First-principles data

crystal, space group, method, result
tetragonal Rb2NiF5, P4/mmm, r2SCAN+U, net moment 0.00 μB/atom
tetragonal CuTeCl5, P4/n, "AMSET without the carriers' screening of phonons (r2SCAN's bands fitted to HSE06's, with spin-orbit coupling)", mobility of electrons at 300 K by AMSET 14 cm²/(V s); peak power factor with electrons at 300 K by AMSET 5.1 μW/(cm K²); Seebeck coefficient with 10¹⁹ electrons per cm³ at 300 K by AMSET -347 μV/K; peak figure of merit with electrons at 300 K for an assumed lattice 0.13; mobility of electrons at 300 K by AMSET along the second-best axis 2 cm²/(V s); rate at which polar phonons scatter electrons in the pure crystal at 300 K 207.1 per ps